{"formula": "SnBe₂SiSbAs₃", "sg": "P1", "xc": "DFT-PBEsol", "mean electron effective mass [m_e]": 0.27}
{"formula": "LaKS₂", "sg": "R3̄m", "case": "(112̄0) surface, slab thickness = 10.6 Å", "xc": "DFT-HSE06", "surface energy [J/m2]": 0.7}
{"formula": "AgAu₂Y₃Mg₃", "sg": "P6̄2m", "xc": "DFT-r2SCAN", "density of states within about 0.4 eV of the Fermi level [states/eV per atom]": 0.734}
{"formula": "Ir₆ZrHf₂Sc₃", "sg": "Cmmm", "xc": "DFT (LDA)", "density of states within about 0.4 eV of the Fermi level [states/eV per atom]": 0.585}